{"compound": "amorphous InGaZnO4 cooled from the melt at 3 K/ps", "system": "O atom (of a hydroxyl; neighbours Zn at 2.01 Å (which has 4 O), Zn at 2.03 Å (4 O), In at 2.19 Å (6 O); H at 1.004 Å; 1.0 Å from the defect) at interstitial H (charge +1; as a hydroxyl; nearest metals Zn at 2.4 Å, Zn at 2.4 Å, In at 2.6 Å, Zn at 2.7 Å and In at 2.9 Å)", "method": "LAK on r²SCAN geometries", "remark": "such values missed their lab check; a learned potential made the glass", "¹⁷O quadrupolar coupling constant C_Q [MHz]": -4.48, "quadrupole asymmetry parameter η": 0.51}